DFT results

When PbSb2O6-type SrSb2O6 (P-31m) is calculated with r2SCAN, averaged at 300 K, the mean hole mass is 5.28 mₑ. We ran a calculation of effective masses (r2SCAN on HSE06's structure, without spin-orbit coupling) on monoclinic BiScO3 (bismuth scandium oxide) (C2/c) and found that its mean hole mass is 2.89 mₑ, its density-of-states mass of the electrons is 0.57 mₑ, its electron mass in the lightest direction is 0.38 mₑ, its electron mass in the heaviest direction is 0.78 mₑ, its electrons' distance to the next band at their edge is 0.74 eV and its density-of-states mass of the holes is 4.26 mₑ.